{"compound": "In2Sn2O6IBr", "space_group": "Fmmm, #69", "method": "r2SCAN+D3(BJ)", "remark": "doubtful: it includes the strain energy of another functional's geometry", "E_form [eV/atom]": -1.15}